First-principles data

[PET-OMat-S (machine-learned potential)] tetragonal Ge2LaNi2 (I4/mmm), (100) face, 6.2 Å film: γ_surf = 1.2 J m⁻²
[r²SCAN] monoclinic ordered CoGe0.5Si0.5 (C2/m), (100) face, 17.3 Å film (remark: doubtful: it includes the strain energy of another functional's geometry): γ_surf = 1.9 J m⁻²
[MACE-MPA-0 (machine-learned potential)] tetragonal Pd2Pt (I4/mmm), (001) face, 17.8 Å film: γ_surf = 1.7 J m⁻²
[LDA] 2H-zinc sulfide, (11-20) face, 3.8 Å film (remark: doubtful: it includes the strain energy of another functional's geometry): γ_surf = 0.5 J m⁻²
[PBE] Th2S3-type titanium(III) oxide, (100) face, 3.9 Å film: γ_surf = 0.9 J m⁻²
[WC] cubic CdLiPtSn (F-43m), (110) face, 6.9 Å film (remark: doubtful: it includes the strain energy of another functional's geometry): γ_surf = 0.8 J m⁻²
[PBEsol] tetragonal H4K2Pt (I4/mmm), (100) face, 14.2 Å film: γ_surf = 0.3 J m⁻²
[PBEsol] Mn2AlB2 MAB phase (Cmmm), (100) surface, 8.6 Å film: γ_surf = 3.6 J m⁻²
[PBE] orthorhombic MoNb (Cmmm), (010) face, 4.6 Å film: γ_surf = 2.4 J m⁻²
[r²SCAN] orthorhombic HfO4W (Cmmm), (010) face, 7.0 Å film (remark: doubtful: it includes the strain energy of another functional's geometry): γ_surf = 1.0 J m⁻²
[PBEsol] PtPdSi2 (Pmn21), (100) surface, 3.6 Å film (remark: doubtful: it includes the strain energy of another functional's geometry): γ_surf = 1.4 J m⁻²
[PBEsol] orthorhombic ClCsFH (Ima2), (010) face, 3.4 Å film: γ_surf = 0.1 J m⁻²
[SevenNet-l3i5 (machine-learned potential)] cubic Ag3Ta (Pm-3m), (111) face, 4.8 Å film: γ_surf = 0.8 J m⁻²
[PBEsol] orthorhombic Ir2MoSi2Zr (Pmn2_1), (100) face, 7.6 Å film: γ_surf = 2.9 J m⁻²
[PBE] rhombohedral AlAs2In4P3 (R3m), (11-20) face, 4.2 Å film (remark: doubtful: it includes the strain energy of another functional's geometry): γ_surf = 0.4 J m⁻²
[PBE] HfMoN2 (P-6m2), (11-20) surface, 8.9 Å film: γ_surf = 2.0 J m⁻²